Simulation summary

* a-SiO2 with an OH site density of 4.1 sites/nm², MoOCl4 adsorbed on a full inhibitor layer of ethanol (bound by EtOH + OH* → C2H5O* + H2O; 3.4 per nm²), less one molecule per cell,, 1.45 nm² cell, gas at 10 Pa: transition-state theory on optB88-vdW//r²SCAN+rVV10 (remark: not checked against measurements; one patch of a glass that a learned potential made; the slab has a lower form; with estimated vibrations) log10 θ_mol,eq (fractional, non-reactive) at 400 °C -5.9
* amorphous Si3N4 slab with NH2 and NH densities of 4.3 and 4.3 nm⁻² bearing the N-WCl4* species left when WCl5 reacts with N-H* and gives off HCl, H2 adsorbed, 1.16 nm² cell, gas at 10 Pa: transition-state theory on optB88-vdW//r²SCAN+rVV10 (remark: not checked against measurements; one patch of a glass that a learned potential made; the slab has a lower form) log10 θ_mol,eq (fractional, non-reactive) at 250 °C -8.2
* clean W(110), (cyclopentadienyl)tris(dimethylamido)hafnium adsorbed on a full inhibitor layer of benzotriazole (bound by benzotriazole → C6H5N3*; 2.0 per nm²), 1.48 nm² cell, gas at 10 Pa: transition-state theory on rev-vdW-DF2//r²SCAN+rVV10 (remark: not checked against measurements; the adsorbed precursor has a lower state, perhaps behind a barrier; with estimated vibrations) log10 θ_mol,eq (fractional, non-reactive) at 250 °C -6.1